At the r²SCAN+D3(BJ) level, Ga2Te5 (C2/m) shows a mean atomic volume of 32 A^3/atom.
At the SevenNet-0 (machine-learned potential) level, Sc2ZrTiCo4 (P4/mmm) shows a mean atomic volume of 15 A^3/atom.
At the GGA-PBEsol level, La2CuCoGe4 (Pm) shows a mean atomic volume of 19 A^3/atom.
According to GGA-PBEsol, Lu4Pd3PtSi4 (C2) (remark: doubtful: it relaxed to a cell whose proportions differ from the given one's by over 8%) has a mean atomic volume of 19 A^3/atom.
According to PET-OMat-S+D3(BJ) (machine-learned potential), Hf3ZrPd4Ge4 (Pm) has a mean atomic volume of 17 A^3/atom.
According to TM, PtSi2 (Fm-3m) has a mean atomic volume of 16 A^3/atom.
According to GGA-PBEsol, La3Pt4Ge2 (C2/m) has a mean atomic volume of 22 A^3/atom.
According to GGA-PBEsol, MgCdS2 (P-4m2) has a mean atomic volume of 24 A^3/atom.
At the r²SCAN+SOC level, ZrPdAg (I4mm) shows a mean atomic volume of 18 A^3/atom.
According to GGA-PBEsol, SrCaAuZn (Amm2) has a mean atomic volume of 27 A^3/atom.
At the PET-MAD-S 1.6 (machine-learned potential) level, NbReS2Te2 (Imm2) shows a mean atomic volume of 23 A^3/atom.
According to SevenNet-0 (machine-learned potential), GeSi2 (P21/m) has a mean atomic volume of 21 A^3/atom.
According to r²SCAN+D3(BJ)-ATM, K2HgSeTe (P2_1/m) has a mean atomic volume of 37 A^3/atom.
According to HSE06 hybrid DFT, K4TlInCl6 (C2/m) has a mean atomic volume of 33 A^3/atom.
According to r²SCAN+D3(BJ), SrBi2S6 (P-31m) has a mean atomic volume of 28 A^3/atom.
At the r2SCAN meta-GGA level, BaYSb (I4/mmm) shows a mean atomic volume of 36 A^3/atom.